First-principles data

Crystal & System & Method & z_max − z_min of the atomic positions [Å] & Average outward movement of the atoms coordinating the defect site [Å] & Maximum change in position of a host atom [Å] \\
\hline
Ga3InSe3S & neutral missing S atom in a sheet, 48-site supercell & DFT-HSE06 & 5.104 & -0.171 & 0.455 \\
ordered In0.5Ga0.5Te & neutral missing Ga atom in a sheet, 36-site supercell & DFT-r2SCAN & 5.345 & -0.539 & 1.225 \\